DFT results

orthorhombic scandium tungsten oxide ScWO4 (Cmmm, no. 65), in the unit cell of DyWO4 | GGA-PBEsol (remark: without LO-TO splitting) | highest optical phonon frequency at Γ 645 cm-1
trigonal Ga3N2As (P3m1, no. 156) | HSE (remark: without LO-TO splitting) | highest optical phonon frequency at Γ 649 cm-1
cubic W-Cr-Fe compound W2CrFe (Fm-3m, no. 225), in the unit cell of Ta2CrFe | MACE-MPA-0 (machine-learned potential) (remark: without LO-TO splitting) | highest optical phonon frequency at Γ 208 cm-1
cubic Mg-Zr-Ir-Al compound MgZrIrAl (F-43m, no. 216) | PET-MAD-S 1.6 (machine-learned potential) (remark: without LO-TO splitting) | highest optical phonon frequency at Γ 330 cm-1
tetragonal Rh-Ni-Zn compound RhNiZn2 (P4/mmm, no. 123) | LDA (remark: without LO-TO splitting) | highest optical phonon frequency at Γ 292 cm-1
stannite SnCdCu2Se4, biaxial ε∥ = -1.2%, (100) plane | r²SCAN (remark: without LO-TO splitting) | highest optical phonon frequency at Γ 231 cm-1
rhombohedral cadmium mercury zinc telluride Cd3HgZn3Te7 (R3m, no. 160) | Stillinger-Weber (force field) (remark: without LO-TO splitting) | highest optical phonon frequency at Γ 267 cm-1
Ag2HgBr2I2 (P1), +1.5% biaxial strain in the (010) plane, other dimensions held | GGA-PBEsol (remark: without LO-TO splitting) | highest optical phonon frequency at Γ 143 cm-1
rutile GeO2, uniaxial strain ∥ [110]: -1% | r²SCAN+D3(BJ) (remark: without LO-TO splitting) | highest optical phonon frequency at Γ 876 cm-1; vs observed: unstrained GeO2 (rutile, P42/mnm): highest zone-centre phonon 870 cm⁻¹ (single crystal, B2g, Raman)
orthorhombic Al2CaTe2Se2 (Pnc2, no. 30), in the unit cell of SrAl2Te2Se2 | GGA-PBEsol (remark: without LO-TO splitting) | highest optical phonon frequency at Γ 398 cm-1
Ba2GaAl7 (P-4m2) | HSE (remark: without LO-TO splitting) | highest optical phonon frequency at Γ 349 cm-1
tetragonal magnesium copper indium selenide Mg2CuInSe4 (I-42m, no. 121) | PET-OMAD-S (machine-learned potential) (remark: without LO-TO splitting) | highest optical phonon frequency at Γ 286 cm-1